- CsBi2F7, (100) slab, about 7 Å thick (on the ordered crystal's own axes), with Cl for the outermost F: HSE06 electron affinity 3.35 eV
- KAg2VO4 in I-42m, (100) surface, 8.7 Å film: r²SCAN+D3(BJ)-ATM electron affinity 4.08 eV